At the r²SCAN level, an In atom (bonded to 6 O at 2.07 to 2.24 Å) in InGaZnO4 in a low-density amorphous state at 5.24 g/cm³ (defect-free, quenched sample 1) (remark: such values missed their lab check, which had only other elements; a learned potential made the glass) shows a QCC C_Q for In-115 of 186 MHz and a quadrupole asymmetry parameter η of 0.84.